DFT results

Task: estimate the DFT-PBEsol result for zinc metagermanate (ZnGeO₃) (R3̄c, rhombohedral) (fixed ZnSnO₃ cell) (remark: doubtful: the gap is so narrow that the bands may be crossed or inverted).
Answer: calculated lowest direct bandgap 0.050 eV

Q: What does DFT-PBEsol give for Nb₃GeO₆ (P6₃22, hexagonal) ((0001) plane strained biaxially by +1.6%, remaining dimensions unchanged)?
A: The density of states within about 0.4 eV of the Fermi energy is 0.435 states/eV per atom, the ΔE vs. the undeformed cell is 8.949 meV atom⁻¹ and the average in-plane normal stress (+ tensile, − compressive) is 6.937 GPa.

Task: estimate the DSH result for Sc3InGa2N6 (Amm2).
Answer: calculated lowest direct bandgap 2.230 eV

Q: What does rVV10 give for CrAg₅ (Cmmm, orthorhombic)?
A: The density of states within about 0.2 eV of the Fermi energy is 0.362 states/eV per atom, the spin polarisation near the Fermi level is -11.97 % and the maximum local spin moment is 3.814 Bohr magnetons.

Task: estimate the PET-OMat-S (machine-learned potential) result for Nb₂CN (P3̄m1, trigonal) (-0.75% (101̄0) biaxial strain).
Answer: V/N 11.0 Å³/atom

Task: estimate the DFT-PBEsol result for Sr₃NiPtO₆ (R3̄c, rhombohedral).
Answer: net magnetic moment μ 0.18 Bohr magnetons per atom

Task: estimate the DFT-HSE06 result for Ba4Cu2Au (P1) (Cm order) (remark: doubtful: it includes the strain energy of another functional's geometry).
Answer: E − E(C2/m ordering) -10.97 meV atom⁻¹

Q: What does DFT-r2SCAN give for UPtP₂ (P4/nmm, tetragonal) (remark: doubtful)?
A: The ΔEf is -0.85 eV per atom.